Computed values

MgMo4Al in C2/m, monoclinic
functional: PBE
theoretical band gap E_g: 0.00 eV

K3SbBi2O9 in P4/mmm, tetragonal
functional: PBEsol
remark: doubtful
density of states within about 0.4 eV of the Fermi energy: 0.227 states/eV per atom

tantalum phosphide (TaP) in P-6m2, hexagonal, cell parameters taken from MoP
functional: PBEsol
bulk resistivity × MFP, basal plane: 47.06 10⁻¹⁶ Ω m²
ρλ product along [001]: 29.43 10⁻¹⁶ Ω m²

CdMnO2 in C2/m, +1.6% uniaxial strain along [100]
functional: WC
magnetic moment: 0.00 μ_B/atom

InBAsSb in R3m, rhombohedral
functional: LDA
remark: without LO-TO splitting
highest phonon wavenumber at q = 0 (without LO–TO splitting): 611 cm⁻¹

K4HgP2 in R-3m
functional: r2SCAN
theoretical lowest direct bandgap: 1.304 eV

IrCoAl2 in P4/mmm
functional: PBE
density of states within about 0.2 eV of the Fermi energy: 0.277 states/eV per atom
spin polarisation in the vicinity of the Fermi level: 28.58 %
largest on-site spin moment: 0.354 μB
orientationally averaged unscreened plasma frequency: 4.056 eV
Drude plasma frequency for light polarized in the basal plane: 4.215 eV
c-axis unscreened plasma energy: 3.717 eV

B11 ZrAg
functional: PBEsol
formation energy: -0.15 eV atom⁻¹

β-mercury sulfide
functional: r2SCAN
G_Hill: 14.48 GPa
Hill Young's modulus E_H: 40.12 GPa
C11: 68.46 GPa
C12: 53.51 GPa
C44: 22.49 GPa
Poisson's ratio (Hill): 0.386
experiment: C11 = 81.3 GPa (β, 300 K), C12 = 62.2 GPa (β, 300 K), C44 = 26.4 GPa (cubic)

KLaSn2O6 in P4/mmm, tetragonal
functional: PW91
theoretical lowest direct bandgap: 1.839 eV

V3S4Se2 in P-3m1, trigonal, under uniaxial strain of +1.5% in the [11-20] direction
functional: PBE+D2
remark: doubtful
magnetic moment: 0.07 μ_B/atom

Ti3VSi4 in Pmmm, -1.2% uniaxial strain along [100]
functional: PBE
density of states within about 0.2 eV of the Fermi energy: 0.597 states/eV per atom

BaCaTi2O6 in Pm, monoclinic
functional: r2SCAN
theoretical lowest direct bandgap: 2.737 eV

TaNbO5 in Pmc2_1, orthorhombic
functional: PBEsol
mean atomic volume: 12.3 Å3/atom

In8Te3Se3S2 in P3m1
functional: PET-OMat-S+D3(BJ) (machine-learned potential)
C44: 8.71 GPa

Ti2N2FBr, ultrathin sheet, biaxial strain ε_∥ = +1.5%
functional: PBEsol
⟨d_NN⟩: 2.104 angstrom
distance between the outermost atomic planes: 4.816 angstrom
minimum distance from N to its nearest neighbors: 1.985 angstrom
longest N bond length in the first coordination shell: 2.021 angstrom